First-principles data

reactant complex of the gas-phase protolysis Cu(dmap)2 + HCOOH → Cu(HCOO)(dmap) + Hdmap, doublet; Hdmap: 1-dimethylamino-2-propanol, dmap: 1-dimethylamino-2-propoxide by PBE0-D3(BJ)//ωB97X-D3(BJ) (remark: not checked against measurements) → enthalpy at 298 K relative to the separated reactants -73.3 kJ/mol
the product complex of the gas-phase ligand exchange Rh(hfac)(CO)2 + AlCl3 → RhCl(CO)2 + Al(hfac)Cl2, singlet; hfac: hexafluoroacetylacetonate by PW6B95-D3(BJ)//ωB97X-D3(BJ) (remark: not checked against measurements) → enthalpy at 298 K relative to the separated reactants -160.7 kJ/mol